{"compound": "Co", "space_group": "Fm-3m", "system": "Si impurity on the (111) surface, Si dopant occupying a surface Co lattice site in the middle of the terrace, one dopant per 7.3 Å step length, non-reconstructed (332) vicinal slab, 11.3 Å terraces, close-packed B-step with a triangular microfacet", "method": "PBEsol", "atomic magnetic moment of silicon [Bohr magnetons]": 0.1}